Computed values

## Cm₂SeS [#166]
r2SCAN results
nearest neighbours (Cm–S): 2.79 Å
nearest neighbours (Cm–Se): 2.96 Å

## Pb₇TeO₁₃ [#160]
r2SCAN results
nearest neighbours (Te–O): 1.93 Å
nearest neighbours (Pb–O): 2.14 Å

## La6YRh4 [P1]
r2SCAN results
nearest neighbours (La–Rh): 2.67 Å
nearest neighbours (Y–Rh): 2.73 Å

## BaFrAsSe₄ [#11]
r2SCAN+rVV10 results
nearest neighbours (As–Se): 2.29 Å
nearest neighbours (Ba–Se): 3.26 Å
nearest neighbours (Fr–Se): 3.73 Å

## C₁₄H₁₂N₆S₂ [#2]
r2SCAN+rVV10 results
nearest neighbours (H–N): 1.05 Å
nearest neighbours (C–H): 1.08 Å
nearest neighbours (C–N): 1.29 Å
nearest neighbours (C–C): 1.39 Å
nearest neighbours (C–S): 1.73 Å

## VSe₃ [#11]
r2SCAN+rVV10 results
nearest neighbours (Se–Se): 2.34 Å
nearest neighbours (V–Se): 2.51 Å

## Sr6In5Sn [Cmmm]
r2SCAN results
nearest neighbours (Sr–In): 3.41 Å
nearest neighbours (Sr–Sn): 3.47 Å

## Sr2BiZrO6 [P21/c]
r2SCAN results
nearest neighbours (Zr–O): 2.10 Å
nearest neighbours (Bi–O): 2.23 Å
nearest neighbours (Sr–O): 2.50 Å